| Compound | Case | Theory | Remark | Oxygen-17 quadrupolar coupling C_Q [MHz] |
|---|---|---|---|---|
| amorphous InGaZnO4 of low density (4.75 g/cm³) | O atom (bonded to 2 Ga and 1 Zn; 3.70 Å from the defect) at an O vacancy holding one H (charge +1; as H on metal; the missing O was bonded to 3 In; nearest metals In at 1.9 Å, In at 2.1 Å, In at 2.1 Å, Zn at 3.2 Å and Zn at 3.4 Å) | LAK on r²SCAN geometries | such values missed their lab check; a learned potential made the glass | 4.72 |
| amorphous indium gallium zinc oxide with an atomic ratio of In:Ga:Zn = 2:1:1 | O atom (bonded to 1 In, 1 Ga and 1 Zn; 2.93 Å from the defect) at interstitial H (charge -1; as H on metal; nearest metals Ga at 1.7 Å, Ga at 1.7 Å, Ga at 2.8 Å, Ga at 3.1 Å and Zn at 3.3 Å) | HSE06 on r²SCAN geometries | such values missed their lab check; a learned potential made the glass; usually not the lowest form at this charge | 5.34 |
| amorphous indium gallium zinc oxide with an atomic ratio of In:Ga:Zn = 4:2:3 | O atom (bonded to 1 In, 1 Ga and 2 Zn at 1.85 to 2.29 Å), defect-free quenched configuration #4 | r²SCAN with semicore states | such values missed their lab check; a learned potential made the glass; the sign means little, as η is near 1 | 2.06 |